Simulation summary

DFT (LDA) predicts that ordered Mg0.6Zn0.4Se in I-4m2, #119 has an atomic volume of 24.2 Å³/atom.

hybrid DFT (HSE06) gives AgAuIn2Zr8 in C2/m, #12 (biaxially strained by +2% in the (001) plane) a computed bandgap energy of 0.00 eV.

optB88-vdW predicts that AlCu2Y in R-3m, #166 has a computed bandgap energy of 0.00 eV.

SCAN+rVV10 gives Hf2VIn in P4/mmm a ΔEf of -0.15 eV atom⁻¹.

hybrid DFT (HSE06) gives GeMgO3SZn2 in Pmm2, #25 (remark: doubtful: the cell and its end members may not have kept one structure) an energy of mixing ΔE_mix (reference states: MgGeZn2O4 and MgGeZn2S4, both in space group Pmm2) of 31.39 meV atom⁻¹.

DFT (r2SCAN) gives AlInO6W in P312, #149 (biaxially strained by +1% in the (10-10) plane) a static εr of 31.0.

Stillinger-Weber (force field) gives CdHg3SSeTe2 in Cm an aggregate shear-wave velocity VS of 1.570 km s⁻¹ and a Debye temperature derived from elastic moduli of 168.8 K.

LAK predicts that Ir2Zn3 in P-3m1, #164 (remark: doubtful) has a density of electronic states g(E) within roughly 0.2 eV on either side of the Fermi level of 0.535 states/eV per atom.

HSE06+D3 predicts that SSeSi in Ima2, #46 (external pressure of 2 GPa) has a largest S–ligand distance in the first coordination shell of 2.125 Å and a volume strain εV of -14.21 %.

hybrid DFT (HSE06) predicts that SrYNO in P4/mmm has a ΔEf of -2.18 eV atom⁻¹.

r2SCAN+D3(BJ)-ATM predicts that AsCa3F3 in P21/m, #11 has a ΔEf of -3.08 eV atom⁻¹.

hybrid DFT (HSE06) predicts that SrPdCl6 in R-3m has a computed direct band gap of 1.968 eV.